amorphous InGaZnO4 quenched at 3 K/ps, H atom (neighbours In at 1.79 Å (which has 3 O), Ga at 1.95 Å (4 O); nearest O at 2.27 and 2.58 Å) at an O vacancy holding one H (charge -1; as H on metal; the missing O was bonded to 3 In; nearest metals In at 1.9 Å, In at 1.9 Å, In at 2.0 Å, Zn at 2.9 Å and Ga at 3.5 Å); LAK on r2SCAN geometries (remark: such values missed their lab check, which had only other elements; a learned potential made the glass; metals trap two of the electrons, and in HSE06 such forms are almost never as stable as charge +1; includes a lasting rearrangement of the glass); C_Q(²H): 0.054 MHz; electric field gradient asymmetry parameter: 0.31